Crystal & Space group & Case & Functional & Remark & Result & measured \\
\hline
Ti$_{4}$FeCo$_{5}$Ga$_{2}$ & #38 & - & PBE & - & formation energy -0.38 eV atom⁻¹ & - \\
α-lithium aluminate(11$\bar{2}$0) slab & - & 8.5 Å film & PBE & - & CBM depth below vacuum 2.35 eV & - \\
gallium phosphide & - & - & PBEsol & - & cell parameter a 5.437 angstrom; ρ 4.160 g/cm3; average distance from each atom to its closest neighbor 2.354 angstrom; average distance from Ga to its 4 nearest neighbors 2.354 angstrom & a = 5.447 Å (zincblende, 300 K), density = 4130 kg/m³ (cubic -43m) \\
PbS & - & (001) film, about 15 Å thick & r²SCAN & - & CBM depth below vacuum 3.32 eV & - \\
GdPt$_{3}$ & #221 & - & rev-vdW-DF2+U & - & density of electronic states g(E) within roughly 0.2 eV on either side of the Fermi level 0.662 states/eV per atom; Fermi-surface average of v$_{F}$ 4.171 10⁵ m/s; near-E$_{F}$ spin polarization -2.24 %; largest local spin magnetic moment μ$_{spin}$ 6.878 Bohr magnetons & - \\
CoNi2Si6 & Immm & - & RPBE & - & density of electronic states g(E) within roughly 0.2 eV on either side of the Fermi level 0.144 states/eV per atom & - \\
GeSi5 & Cmc21 & - & r²SCAN & - & cell parameter a 3.853 angstrom; lattice constant b 10.78 angstrom; c-axis length 12.73 angstrom & - \\
InBi & F-43m & (110) surface, 9.7 Å film & WC & - & CBM depth below vacuum 3.75 eV & - \\
LaAlO3 & I4/mcm & (100) surface, 10.8 Å film & PBE+D3(BJ) & - & ionization potential (IP) 6.14 eV & - \\
monoclinic InSe & C2/m & sheet, 2 layers & HSE06@PBE & - & calculated smallest valence-to-conduction band gap at the same k-point 2.265 eV & bulk InSe (layered): smallest direct gap = 1.42 eV (optical) \\
Ta2VC3 & P-3m1 & (10-10) surface, 5.4 Å film & revPBE & - & workfunction 3.82 eV & - \\
ordered W$_{0.5}$Mo$_{0.5}$Se$_{2}$ & #9 & atomically thin sheet, 2 layers & LDA & doubtful & CBM depth below vacuum 4.13 eV & - \\
aluminum(110) slab & - & 5.6 Å film & PBEsol & - & average distance from each atom to its closest neighbor 2.778 angstrom; geometric slab thickness excluding atomic radii 4.103 angstrom; shortest interatomic distance d$_{min}$ 2.778 angstrom & - \\
ordered ZnS$_{0.4}$Se$_{0.4}$Te$_{0.2}$(11$\bar{2}$0) slab & #160 & 6.1 Å film & PBE & - & surface energy σ 0.28 J m-2 & - \\
TaMo$_{4}$(0001) slab & #166 & 18.2 Å film & PBEsol & - & density of electronic states g(E) within roughly 0.2 eV on either side of the Fermi level 0.680 states/eV per atom & - \\
HfSn$_{2}$SiO$_{8}$ & #65 & N incorporated on the O sublattice (N$_{\mathrm{O}}$) (next to 1 Si), 1 in 16 & PBE & doubtful & calculated largest E$_{g}$ near the Fermi energy 1.177 eV & - \\